First-principles data

## rhodochrosite (MnCO3) (space group R-3c), neutral F interstitial, 40-atom cell, from the pure elements
r²SCAN+rVV10 results
remark: doubtful: it includes the strain energy of another functional's geometry
defect formation energy: -0.92 eV

## GeSi7 (space group Pm), neutral Ge vacancy (site 2 of 2), 32-atom cell, Ge-rich
RPBE results
remark: doubtful: it includes the strain energy of another functional's geometry
defect formation energy: 3.02 eV

## TiGeCSi (space group P3m1, No. 156), neutral silicon monovacancy, 36-atom cell, chemical potentials of the pure elements
DFT (PBEsol) results
defect formation energy: 2.23 eV

## HfTi$_{2}$N$_{3}$ (space group P2/m, No. 10), neutral nitrogen monovacancy (site 2 of 4), 24-atom cell, chemical potentials of the pure elements
r²SCAN+SOC results
remark: doubtful: it includes the strain energy of another functional's geometry
defect formation energy: 3.54 eV

## ZrCl$_{3}$ (space group P6$_{3}$/mcm, No. 193), neutral zirconium monovacancy, 24-atom cell, Cl-rich growth conditions
DFT (LDA) results
defect formation energy: -6.85 eV

## R8 Si, neutral silicon vacancy (site 2 of 2), 32-atom cell, chemical potentials of the pure elements
modified Tersoff (force field) results
remark: doubtful: it relaxed to a cell whose proportions differ from the given one's by over 8%
defect formation energy: 0.37 eV

## C15 NbCo$_{2}$ (space group Fd$\bar{3}$m, No. 227), neutral cobalt monovacancy, 24-atom cell, Nb-rich growth conditions
DFT (PBE) results
defect formation energy: 1.82 eV

## Au (space group Fm$\bar{3}$m, No. 225), neutral gold vacancy, 27-atom cell, chemical potentials of the pure elements
SevenNet-l3i5 (machine-learned potential) results
defect formation energy: 0.43 eV
experimental value: Au (Fm-3m): vacancy formation energy = 0.95 eV (best value from quenching and positron annihilation)

## hexagonal close-packed Re, neutral rhenium vacancy, 36-atom cell, chemical potentials of the pure elements
DFT (PBE) results
defect formation energy: 3.47 eV

## wurtzite InN (space group P63mc), neutral N vacancy, 36-atom cell, In-rich
MACE-MPA-0 (machine-learned potential) results
defect formation energy: 1.29 eV

## ordered Ge$_{0.1}$Si$_{0.9}$ (space group R3m, No. 160), neutral silicon monovacancy (site 1 of 9), 30-atom cell, Ge-rich growth conditions
r²SCAN+rVV10 results
remark: doubtful: it includes the strain energy of another functional's geometry
defect formation energy: 4.20 eV

## antiperovskite Y$_{3}$InC, neutral indium monovacancy, 35-atom cell, chemical potentials of the pure elements
DFT (PBEsol) results
defect formation energy: 3.82 eV

## ordered Mg$_{0.2}$Zn$_{0.8}$O (space group R3m, No. 160), neutral oxygen monovacancy (site 4 of 5), 30-atom cell, chemical potentials of the pure elements
PBE+D4 results
remark: doubtful: it includes the strain energy of another functional's geometry
defect formation energy: 3.83 eV

## LiGaS$_{2}$ (space group P3m1, No. 156), neutral gallium monovacancy, 36-atom cell, chemical potentials of the pure elements
DFT (PBEsol) results
defect formation energy: 4.22 eV

## SrTiO$_{3}$ (space group P6$_{3}$/mmc, No. 194), neutral strontium monovacancy (9-fold site), 30-atom cell, chemical potentials of the pure elements
DFT (r2SCAN) results
remark: doubtful: it includes the strain energy of another functional's geometry
defect formation energy: 9.82 eV

## V$_{3}$CN$_{2}$ (space group P$\bar{3}$m1, No. 164), neutral vanadium monovacancy (next to 6 N), 24-atom cell, chemical potentials of the pure elements
PET-OMat-S (machine-learned potential) results
defect formation energy: 1.52 eV